Computed values

Q: What does rev-vdW-DF2 give for SiH3N(CH3)2 adsorbed on Si-terminated TiSi(210) (axes b < c < a)?
A: The change in zero-point energy upon adsorption is 0.04 eV, the net Bader charge of the adsorbate is -0.52 e, the ΔWF on adsorption, 0.97 nm² per adsorbate is -0.42 eV and the highest unscaled harmonic adsorbate frequency ω_max is 3025 cm-1.

Task: estimate the r2SCAN+rVV10 result for orthorhombic antipolar HfO2 (space group No. 61, Pbca) containing lead on 6.25% of its cation sites and charge-balancing oxygen vacancies on 3.12% of its O sites (0 GPa, Hf30Pb2O62 quasirandom supercell, single configuration) (remark: not checked against measurements).
Answer: shortest pseudocubic lattice parameter 4.976 angstrom, middle pseudocubic lattice parameter 5.088 angstrom and max(apc, bpc, cpc) 5.246 angstrom